Computed values

With r2SCAN, we obtain for a H–Li defect pair (H_i–Li_Zn) in sphalerite zinc monoselenide (q = 0) (remark: such values missed their lab check, which had only other elements) a ΔE_B(Se 3d) relative to the perfect crystal (initial state, mean of 3 atoms 2.5 Å from the defect centre) of -0.45 eV, a Se 3d binding energy shift relative to defect-free bulk in the initial-state approximation (single atom 2.7 Å from the defect centre) of 0.85 eV, a ΔE_B(Zn 2p) relative to the perfect crystal (initial state, mean of 2 atoms 4.0 Å from the defect centre) of -0.08 eV, a zinc 2p initial-state chemical shift in binding energy, referenced to the perfect lattice and averaged over the 3 atoms in the lower-valued of 2 distinct sets lying 4.1 Å from the centre of the defect of -0.06 eV, a mean Zn 2p BE shift vs. defect-free bulk in the initial-state approximation (3 atoms 4.1 Å from the defect centre, higher-valued of 2 groups at this distance) of 0.18 eV and a ΔE_B(Se 3d) relative to the perfect crystal (initial state, mean of 3 atoms 4.7 Å from the defect centre) of -0.04 eV.